DFT results

According to r2SCAN+rVV10, the reaction C2H5* → C2H5(g) (desorption of a radical) at a surface Ga atom on otherwise clean GaAs(111)A 2×2 surface (with a bare neighbouring As atom, 1.66 nm² surface cell) has a d(Ga–C) before cleavage of 1.99 Å.